DFT results

| Crystal | System | Method | Remark | Result |
|---|---|---|---|---|
| α-cristobalite SiO<sub>2</sub>(101) with 4.9 Q3 silanols (single Si-OH) per nm² | reaction Hf-O-H* + GaMe3 → Hf-O-GaMe2* + CH4 (next cycle's ligand exchange; following O-H* + HfCl4 → O-HfCl3* + HCl and then O-HfCl3* + H2O → O-HfCl2(OH)* + HCl and then O-HfCl2(OH)* + H2O → O-HfCl(OH)2* + HCl and then O-HfCl(OH)2* + H2O → O-Hf(OH)3* + HCl; the grafted Hf is bonded to one O and one OH of the surface), cell cross-section 1.63 nm² parallel to the surface | transition-state theory on rev-vdW-DF2//r2SCAN+rVV10 | r2SCAN+rVV10 missed its lab check on barriers | log10 of the rate constant of crossing the barrier in s⁻¹ (from the adsorbed state, 300 °C) 6.7; log10 of the rate constant of crossing the barrier in s⁻¹ (from the adsorbed state, 400 °C) 7.5 |
| 2×1-reconstructed Si(100) with OH and H sharing each dimer and no alternation of the OH side along the row | reaction O-H* + O-AlCl2* → (O)2AlCl* + HCl (later ligand exchange; following O-H* + AlCl3 → O-AlCl2* + HCl; the grafted Al is bonded to one O and one OH of the surface), cell cross-section 1.18 nm² parallel to the surface | transition-state theory on rev-vdW-DF2//r2SCAN+rVV10 | r2SCAN+rVV10 missed its lab check on barriers; the products lie above the transition state | log10 of the rate constant of crossing the barrier in s⁻¹ (100 °C) 1.1; log10 of the rate constant of crossing the barrier in s⁻¹ (200 °C) 3.6; log10 of the rate constant of crossing the barrier in s⁻¹ (300 °C) 5.2; log10 of the rate constant of crossing the barrier in s⁻¹ (400 °C) 6.3 |